Calculated properties

HfSi2 [Cmcm], free-standing 3.89 nm thick (010) film, 26 atomic layers, both faces Si-terminated and cut 2.10 Å above the next Hf layer
functional: DFT (r2SCAN)
relaxed interlayer spacing (layers 1 and 2 from the top): 2.211 Å
relaxed interlayer spacing (layers 2 and 3 from the top): 0.604 Å
relaxed interlayer spacing (layers 3 and 4 from the top): 1.607 Å

OsAl [Pm-3m], free-standing 2.97 nm thick (110) film, 14 atomic layers
functional: DFT (r2SCAN)
relaxed interlayer spacing (layers 1 and 2 from the top): 2.118 Å
relaxed interlayer spacing (layers 2 and 3 from the top): 2.106 Å
relaxed interlayer spacing (layers 3 and 4 from the top): 2.120 Å

Al2Sc [Fd-3m, No. 227], isolated 1.83 nm thick (100) slab, 19 atomic layers, both faces Al-terminated
functional: DFT (r2SCAN)
relaxed interlayer spacing (layers 1 and 2 from the top): 0.994 Å
relaxed interlayer spacing (layers 2 and 3 from the top): 0.893 Å
relaxed interlayer spacing (layers 3 and 4 from the top): 0.937 Å

NbAs [I41md, No. 109], isolated 0.68 nm thick (112) slab, 6 atomic layers, unlike faces with the top one Nb-terminated, with 3.2 F atoms/nm² adsorbed in an ordered layer on the top face
functional: DFT (r2SCAN)
remark: magnetic here, unlike the bulk, perhaps spuriously
relaxed interlayer spacing (layers 1 and 2 from the top): 0.128 Å
relaxed interlayer spacing (layers 2 and 3 from the top): 2.029 Å
relaxed interlayer spacing (layers 3 and 4 from the top): 0.367 Å

TiSi2 [Cmcm], free-standing 1.14 nm thick (110) film, 20 atomic layers, both faces Si-terminated and cut 0.40 Å above the next Si layer
functional: DFT (r2SCAN)
relaxed interlayer spacing (layers 1 and 2 from the top): 0.316 Å
relaxed interlayer spacing (layers 2 and 3 from the top): 0.778 Å
relaxed interlayer spacing (layers 3 and 4 from the top): 0.471 Å